First-principles data

Task: estimate the CCSD(T)//ωB97X-D3(BJ) result for the gas-phase dissociative electron attachment e⁻ + Mo(O)EtCl → MoOCl + C2H5⁻ (remark: not checked against measurements; some of this molecule's thresholds have a large triples correction; a ground state's spin is unsure).
Answer: thermochemical threshold energy at 0 K 2.92 eV

Task: estimate the r2SCAN-D4//ωB97X-D3(BJ) result for the reaction HfCl$_{4}$(C$_{2}$H$_{4}$)(g) + e⁻ → HfCl$_{4}$⁻(g) + C$_{2}$H$_{4}$(g) (remark: not checked against measurements).
Answer: thermochemical threshold energy at 0 K -0.95 eV

Task: estimate the PBE0-D3(BJ)//ωB97X-D3(BJ) result for the gas-phase electron-impact dissociative ionization GeH$_{2}$I$_{2}$ + e⁻ → I⁺ + GeH$_{2}$I + 2e⁻ (remark: not checked against measurements).
Answer: thermochemical threshold energy at 0 K 13.08 eV

Task: estimate the r2SCAN-D4//ωB97X-D3(BJ) result for I-atom loss on electron ionization of gaseous NbI$_{3}$ (products: NbI$_{2}$⁺ + I + 2 e⁻) (remark: not checked against measurements; includes a large, rough spin-orbit shift).
Answer: thermochemical threshold energy at 0 K 10.57 eV

Q: What does PBE0-D3(BJ)//ωB97X-D3(BJ) give for the dipolar dissociation (DD) channel e⁻ + PbOCl → O⁻ + [PbCl]⁺ + e⁻ (gas phase) (remark: not checked against measurements)?
A: The thermochemical threshold energy at 0 K is 8.71 eV.

Q: What does ωB97M-V//ωB97X-D3(BJ) give for the gas-phase dissociative electron attachment e⁻ + Ir(MeCp)(CO) → Ir(MeCp)⁻ + CO (remark: not checked against measurements; a ground state's spin is unsure)?
A: The thermochemical threshold energy at 0 K is 1.75 eV.

Q: What does PBE0-D3(BJ)//ωB97X-D3(BJ) give for the gas-phase DEA reaction SiHFBrI + e⁻ → SiFBrI⁻ + H (remark: not checked against measurements)?
A: The thermochemical threshold energy at 0 K is 0.66 eV.

Q: What does ωB97M-V//ωB97X-D3(BJ) give for the gas-phase ion-pair formation e⁻ + BMeI2 → BMeI⁺ + I⁻ + e⁻ (remark: not checked against measurements)?
A: The thermochemical threshold energy at 0 K is 6.98 eV.

Q: What does r2SCAN-D4//ωB97X-D3(BJ) give for the gas-phase dissociative electron attachment e⁻ + InH2F → InH2⁻ + F (remark: not checked against measurements)?
A: The thermochemical threshold energy at 0 K is 3.74 eV.

Q: What does PBE0-D3(BJ)//ωB97X-D3(BJ) give for the gas-phase dissociative electron attachment e⁻ + SiMe2(OEt) → SiMe2 + OEt⁻ (remark: not checked against measurements)?
A: The thermochemical threshold energy at 0 K is 2.26 eV.

Task: estimate the r2SCAN-D4//ωB97X-D3(BJ) result for the gas-phase ion-pair formation e⁻ + PH2(SiMe3) → PH2⁻ + SiMe3⁺ + e⁻ (remark: not checked against measurements).
Answer: thermochemical threshold energy at 0 K 8.18 eV

Task: estimate the B2GP-PLYP-D3(BJ)//ωB97X-D3(BJ) result for the dissociative (e,2e) reaction of gas-phase RuCl2Br leading to neutral RuCl2 and the Br⁺ ion (remark: not checked against measurements).
Answer: thermochemical threshold energy at 0 K 13.68 eV

Task: estimate the ωB97M-V//ωB97X-D3(BJ) result for the gas-phase dissociative electron attachment e⁻ + SnF4(NMe3) → SnF4⁻ + NMe3 (remark: not checked against measurements).
Answer: thermochemical threshold energy at 0 K -1.00 eV

Task: estimate the r2SCAN-D4//ωB97X-D3(BJ) result for the gas-phase ion-pair formation e⁻ + GeMe3(OSiMe3) → GeMe3⁺ + OSiMe3⁻ + e⁻ (remark: not checked against measurements).
Answer: thermochemical threshold energy at 0 K 8.13 eV

Q: What does B2GP-PLYP-D3(BJ)//ωB97X-D3(BJ) give for the gas-phase ion-pair formation e⁻ + FeCp2 → FeCp⁺ + Cp⁻ + e⁻ (remark: not checked against measurements)?
A: The thermochemical threshold energy at 0 K is 9.58 eV.

Task: estimate the ωB97M-V//ωB97X-D3(BJ) result for the gas-phase dissociative electron attachment e⁻ + SiEtF → SiF + C2H5⁻ (remark: not checked against measurements).
Answer: thermochemical threshold energy at 0 K 3.32 eV

Q: What does B2GP-PLYP-D3(BJ)//ωB97X-D3(BJ) give for gas-phase negative ion formation via e⁻ + HNiPr$_{2}$ → NiPr$_{2}$ + H⁻ (parent molecule: diisopropylamine) (remark: not checked against measurements)?
A: The thermochemical threshold energy at 0 K is 3.39 eV.

Q: What does ωB97M-V//ωB97X-D3(BJ) give for the gas-phase dissociative electron attachment e⁻ + ZnCl(NiPr2) → Zn(NiPr2) + Cl⁻ (remark: not checked against measurements)?
A: The thermochemical threshold energy at 0 K is 1.12 eV.

Task: estimate the r2SCAN-D4//ωB97X-D3(BJ) result for the gas-phase dissociative electron attachment e⁻ + TeH(iPr) → Te(iPr) + H⁻ (remark: not checked against measurements; a structure keeps a stray imaginary mode).
Answer: thermochemical threshold energy at 0 K 1.99 eV

Task: estimate the r2SCAN-D4//ωB97X-D3(BJ) result for the gas-phase ion-pair formation e⁻ + Co(CO)(NO)(NCMe) → Co(CO)(NO)⁻ + MeCN⁺ + e⁻ (NCMe: acetonitrile) (remark: not checked against measurements).
Answer: thermochemical threshold energy at 0 K 11.53 eV

Q: What does PBE0-D3(BJ)//ωB97X-D3(BJ) give for the gas-phase dissociative ionization e⁻ + Ta(O)H(OiPr)2 → TaO(OiPr)2 + H⁺ + 2 e⁻ (remark: not checked against measurements)?
A: The thermochemical threshold energy at 0 K is 17.01 eV.

Task: estimate the B2GP-PLYP-D3(BJ)//ωB97X-D3(BJ) result for the gas-phase DEA reaction TaF$_{2}$Cl$_{3}$ + e⁻ → TaF$_{2}$Cl$_{2}$⁻ + Cl (remark: not checked against measurements).
Answer: thermochemical threshold energy at 0 K 2.12 eV

Task: estimate the CCSD(T)//ωB97X-D3(BJ) result for the gas-phase DEA reaction SiHCl + e⁻ → SiH⁻ + Cl (remark: not checked against measurements).
Answer: thermochemical threshold energy at 0 K 3.13 eV

Task: estimate the PBE0-D3(BJ)//ωB97X-D3(BJ) result for the ionizing electron–MnCl(CO)$_{2}$ collision in the gas phase that yields the MnCl(CO) cation, a neutral CO fragment and 2 free electrons (remark: not checked against measurements).
Answer: thermochemical threshold energy at 0 K 8.01 eV

Task: estimate the CCSD(T)//ωB97X-D3(BJ) result for gas-phase negative ion formation via e⁻ + IrOF$_{3}$ → IrF$_{3}$ + O⁻ (remark: not checked against measurements; some of this molecule's thresholds have a large triples correction).
Answer: thermochemical threshold energy at 0 K 2.73 eV

Q: What does ωB97M-V//ωB97X-D3(BJ) give for the gas-phase dissociative ionization e⁻ + MoCl2(NH2) → MoCl(NH2) + Cl⁺ + 2 e⁻ (remark: not checked against measurements)?
A: The thermochemical threshold energy at 0 K is 17.20 eV.

Task: estimate the r2SCAN-D4//ωB97X-D3(BJ) result for the gas-phase dissociative electron attachment e⁻ + InCl2(NHtBu) → InCl(NHtBu) + Cl⁻ (remark: not checked against measurements).
Answer: thermochemical threshold energy at 0 K 0.18 eV

Task: estimate the r2SCAN-D4//ωB97X-D3(BJ) result for the gas-phase electron-impact dissociative ionization MoOBr$_{3}$ + e⁻ → Br⁺ + MoOBr$_{2}$ + 2e⁻ (remark: not checked against measurements).
Answer: thermochemical threshold energy at 0 K 14.83 eV

Task: estimate the r2SCAN-D4//ωB97X-D3(BJ) result for the gas-phase dissociative ionization e⁻ + SiH2(py) → SiH(py)⁺ + H + 2 e⁻ (py: pyridine) (remark: not checked against measurements).
Answer: thermochemical threshold energy at 0 K 9.17 eV

Q: What does B2GP-PLYP-D3(BJ)//ωB97X-D3(BJ) give for the ionizing electron–PtBr$_{2}$(CO)$_{2}$ collision in the gas phase that yields the PtBr$_{2}$(CO) cation, a neutral CO fragment and 2 free electrons (remark: not checked against measurements)?
A: The thermochemical threshold energy at 0 K is 11.13 eV.

Task: estimate the PBE0-D3(BJ)//ωB97X-D3(BJ) result for the gas-phase dissociative electron attachment e⁻ + AlH2Ph → AlHPh⁻ + H (remark: not checked against measurements).
Answer: thermochemical threshold energy at 0 K 2.31 eV

Q: What does r2SCAN-D4//ωB97X-D3(BJ) give for the ion-pair process e⁻ + Co(CO)$_{2}$(NO)(N$_{2}$) → [Co(CO)$_{2}$(NO)]⁻ + [N$_{2}$]⁺ + e⁻ (gas phase) (remark: not checked against measurements)?
A: The thermochemical threshold energy at 0 K is 14.34 eV.